## La3Pt2Ge4 (C2/m)
PET-MAD-S 1.6 (machine-learned potential) results
bulk modulus B: 78 GPa

## BaSrRhGe (R3m)
PET-MAD-S 1.6 (machine-learned potential) results
bulk modulus B: 23 GPa

## Ba2Sr2Ga12AlIn3 (I4mm)
PET-OMat-S (machine-learned potential) results
bulk modulus B: 43 GPa

## V2MnSn2Si4 (C2)
PET-OMat-S (machine-learned potential) results
bulk modulus B: 123 GPa

## Ba2Zn2Se3S (Pm)
GGA-PBEsol results
bulk modulus B: 27 GPa

## chalcopyrite CdSnP2 (I-42d)
r²SCAN results
bulk modulus B: 65 GPa

## CrAl4 (I4/m)
r²SCAN results
remark: doubtful: it relaxed to a cell whose proportions differ from the given one's by over 8%
bulk modulus B: 87 GPa

## MgLaSc2Pd4 (R-3m)
PET-OMAD-S (machine-learned potential) results
bulk modulus B: 83 GPa